| formula | space group | case | method | remark | result |
|---|---|---|---|---|---|
| excess Nb atom in non-crystalline Ta39Al14N47 | - | geometry-optimized from the largest cavities, site average | DFT-r2SCAN | a learned potential made the glass | Bader charge of Nb at the transition state of the easiest hop 1.31 e; Bader volume of Nb at the saddle point of the lowest-barrier hop 14.3 Å^3; magnetic moment on Nb at the transition state for the lowest-energy-barrier hop 0.1 μB; d_min(Nb–X), X = any atom, at the lowest-energy-barrier saddle point 2.04 Å |
| HfC | Fm-3m | interstitial Nb | DFT-r2SCAN | - | Bader charge on Nb 1.19 e; Nb site moment, m(Nb) 0 μB; V_rel 28.3 Å^3; minimum Nb-C distance 2.02 Å; minimum Nb-Hf distance 2.47 Å |
| hydroxylated m-HfO2(-111) slab with 2.3 singly coordinated and 2.3 bridge-bonded OH groups per nm² of surface | - | Nb atom (bonded to 5 Cl, and to O of the surface) of intact adsorbed NbCl5, 0.76 nm⁻² coverage | r2SCAN on r2SCAN+rVV10 geometries | a bond of the surface opens | Bader effective charge of niobium in the ground state 2.51 e |
| TiAlN2 | I41/amd | Nb on Al's site, an ordered alloy | DFT-r2SCAN | - | Bader charge on Nb 1.73 e; Nb site moment, m(Nb) 0 μB; V_rel 4.9 Å^3; minimum Nb-N distance 2.12 Å |